Simulation summary

We ran RPBE on Fe_5 cluster adsorbed on Ru(0001) (lowest-energy isomer identified, without surface reaction) (remark: the same calculation in r2SCAN+rVV10 missed its lab check; its magnetic state differs between methods) and found that its energy gain per atom on clustering of isolated adatoms (positive if clustering is favourable) is 0.17 eV, its formation energy per atom relative to the bulk metal is 0.36 eV, its per-atom atomisation energy of the adsorbed cluster into gas-phase atoms, leaving the clean slab is 3.91 eV and its dissociation energy into adsorbed 3-atom and 2-atom clusters is 0.49 eV.

We ran r2SCAN-D4//ωB97X-D3(BJ) on gaseous CrOCl3 (name: trichlorooxochromium) (remark: not checked against measurements) and found that its vertical electron affinity (VEA) is 3.41 eV and its EA (adiabatic) is 3.89 eV.

We ran transition-state theory on optB88-vdW//r2SCAN+rVV10 on the reaction Hf(NMe2)4 → C8H23HfN4* + H* (by C-H scission; Hf(NMe2)4 = tetrakis(dimethylamido)hafnium) at a full inhibitor layer of isopropanol (bound by iPrOH → C3H7O* + ½ H2; 4.0 per nm²) on bare W(110) (1.48 nm² cell, gas at 10 Pa) (remark: not checked against measurements; with estimated vibrations) and found that its Ea(from adsorbed state, 250 °C) in the Arrhenius rate law is 1.45 eV, its log k (base 10, k in s⁻¹) for the surface reaction from the adsorbed state at 250 °C is -5.5 and its decadic logarithm of the reaction probability per incident molecule at 250 °C is -17.1.

We ran HSE06 on r2SCAN geometries on an O atom (bonded to 2 In and 1 Zn; 3.97 Å from the defect) at interstitial H (charge +1; as a hydroxyl; nearest metals Zn at 2.5 Å, In at 2.7 Å, Ga at 2.8 Å, Ga at 3.0 Å and In at 3.1 Å) in amorphous 3:1:2 indium-gallium-zinc oxide (remark: such values missed their lab check; a learned potential made the glass; the structure isn't a minimum in HSE06) and found that its NQCC C_Q for ¹⁷O is 5.87 MHz.